## (11-20)-oriented PdNi surface (space group P3m1, #156), 7.9 Å slab
GGA-PBEsol results
density of states N(E) averaged over approximately EF ± 0.2 eV: 1.663 states/eV per atom
spin polarisation in the vicinity of the Fermi level: -67.73 %
largest local magnetic moment (spin contribution): 0.889 Bohr magnetons

## Cr3CN (space group Cmcm), (110) surface, 5.3 Å film
HSE results
density of states N(E) averaged over approximately EF ± 0.2 eV: 0.421 states/eV per atom

## YPd2Au8, (100) film, about 7 Å thick (on the ordered crystal's own axes)
HISS results
remark: doubtful
density of states N(E) averaged over approximately EF ± 0.2 eV: 0.281 states/eV per atom

## (110)-oriented V3Mo surface (space group Fm-3m, #225), 8.5 Å slab
MGGAC results
density of states N(E) averaged over approximately EF ± 0.2 eV: 1.132 states/eV per atom

## Ag2Te2Se (space group C2/m), (100) surface, 6.9 Å film
HSE results
density of states N(E) averaged over approximately EF ± 0.2 eV: 0.503 states/eV per atom

## Sr2Ag2In, thin (101)-oriented layer, slab thickness of about 9 Å, surface indexed in the ordered cell
HISS results
density of states N(E) averaged over approximately EF ± 0.2 eV: 0.516 states/eV per atom

## (11-20)-oriented Sn3Ge4C surface (space group P3m1, #156), 10.1 Å slab
WC results
density of states N(E) averaged over approximately EF ± 0.2 eV: 0.307 states/eV per atom

## TiTaCo2 (space group P4/mmm)
r²SCAN results
density of states N(E) averaged over approximately EF ± 0.2 eV: 0.649 states/eV per atom
avg. Fermi velocity vF: 3.168 10⁵ m/s

## VHf3NbC5, thin (010)-oriented layer, ca. 9 Å thick, in the ordered crystal's own setting, outermost Nb sites occupied by Ti
GGA-PBEsol results
density of states N(E) averaged over approximately EF ± 0.2 eV: 0.315 states/eV per atom

## PbMn2O6 (space group P-31m, #162)
LDA results
remark: not the ground state
density of states N(E) averaged over approximately EF ± 0.2 eV: 0.489 states/eV per atom
spin polarisation in the vicinity of the Fermi level: 58.19 %
largest local magnetic moment (spin contribution): 2.290 Bohr magnetons

## CrZn4 (space group I4/m), (110) surface, 12.6 Å film
GGA-PBEsol results
density of states N(E) averaged over approximately EF ± 0.2 eV: 0.392 states/eV per atom
spin polarisation in the vicinity of the Fermi level: -13.05 %
largest local magnetic moment (spin contribution): 3.230 Bohr magnetons

## Ca6Pd5Ag, (010) film, about 15 Å thick ({110} on the underlying cubic axes)
GGA-PBEsol results
remark: doubtful
density of states N(E) averaged over approximately EF ± 0.2 eV: 0.337 states/eV per atom